DFT results

isolated Sb adatom on the bare TaC(100) surface | r2SCAN+rVV10 | minimum adatom–C distance in the ground-state adsorption geometry 2.17 angstrom | zad − z_top(clean) at the lowest-energy site 2.02 angstrom | Bader charge at the lowest-energy site -0.14 e | unsigned Hirshfeld spin moment of the adatom in its ground-state adsorption site 0.00 μ_B